Task: estimate the MACE-MPA-0 (machine-learned potential) result for Cd4ZnO5 (I4/mmm) (remark: without LO-TO splitting).
Answer: highest phonon wavenumber at q = 0 (without LO–TO splitting) 502 cm-1

When Sn (β-Sn, I41/amd) is measured, the highest zone-centre phonon is 132.5 cm⁻¹ (Γ5 mode, neutron scattering).
Q: What does GFN1-xTB (tight binding) give for hexagonal elemental tin (P63/mmc) (remark: without LO-TO splitting)?
A: The highest phonon wavenumber at q = 0 (without LO–TO splitting) is 221 cm-1.

Q: What does GGA-PBEsol give for tetragonal Ag2Ni (I4/mmm) (remark: without LO-TO splitting)?
A: The highest phonon wavenumber at q = 0 (without LO–TO splitting) is 218 cm-1.

Q: What does GGA-PBE give for Pt2BC2 (I4/mmm) (remark: without LO-TO splitting)?
A: The highest phonon wavenumber at q = 0 (without LO–TO splitting) is 1504 cm-1.

Task: estimate the PBE+D3(BJ) result for rhombohedral silver indium disulfide (R-3m) (same cell size and shape as AgBiS2) (remark: without LO-TO splitting).
Answer: highest phonon wavenumber at q = 0 (without LO–TO splitting) 219 cm-1

Q: What does PET-MAD-S 1.6 (machine-learned potential) give for tetragonal Al2InN3 (I-4m2) (same cell size and shape as GaAl2N3) (remark: without LO-TO splitting)?
A: The highest phonon wavenumber at q = 0 (without LO–TO splitting) is 828 cm-1.

Q: What does GGA-PBE give for B1 lanthanum monoantimonide (+2% equibiaxial strain in (001), other strain components zero) (remark: without LO-TO splitting)?
A: The highest phonon wavenumber at q = 0 (without LO–TO splitting) is 120 cm-1.

Task: estimate the MACE-MPA-0 (machine-learned potential) result for tetragonal InAgPt2 (P4/mmm) (remark: without LO-TO splitting).
Answer: highest phonon wavenumber at q = 0 (without LO–TO splitting) 161 cm-1

Q: What does SevenNet-l3i5 (machine-learned potential) give for CoPt2NiAl4 (Pm) (remark: without LO-TO splitting)?
A: The highest phonon wavenumber at q = 0 (without LO–TO splitting) is 348 cm-1.

Q: What does GGA-PBE give for tetragonal ordered Mg0.5Zn0.5O (P4/mmm) (+3% equibiaxial strain in (001), other strain components zero) (remark: without LO-TO splitting)?
A: The highest phonon wavenumber at q = 0 (without LO–TO splitting) is 470 cm-1.

Q: What does PBEsol+D3(BJ) give for cubic Ag3Li (Pm-3m) (remark: without LO-TO splitting)?
A: The highest phonon wavenumber at q = 0 (without LO–TO splitting) is 342 cm-1.

Q: What does SevenNet-0+D3(BJ) (machine-learned potential) give for rhombohedral lutetium orthoaluminate (R3c) (same cell size and shape as InAlO3) (remark: without LO-TO splitting)?
A: The highest phonon wavenumber at q = 0 (without LO–TO splitting) is 729 cm-1.

Q: What does PET-MAD-S 1.6 (machine-learned potential) give for Al2Pb (P-3m1) (remark: without LO-TO splitting)?
A: The highest phonon wavenumber at q = 0 (without LO–TO splitting) is 292 cm-1.

Task: estimate the PET-MAD-S 1.6 (machine-learned potential) result for cubic ordered Zn0.75Cd0.25F2 (Pm-3m) (remark: without LO-TO splitting).
Answer: highest phonon wavenumber at q = 0 (without LO–TO splitting) 476 cm-1

Q: What does GFN1-xTB (tight binding) give for orthorhombic In5P2As2Sb (Imm2) (remark: without LO-TO splitting)?
A: The highest phonon wavenumber at q = 0 (without LO–TO splitting) is 332 cm-1.

Task: estimate the MACE-MPA-0 (machine-learned potential) result for a sheet of InSbSeTe2 (remark: without LO-TO splitting).
Answer: highest phonon wavenumber at q = 0 (without LO–TO splitting) 165 cm-1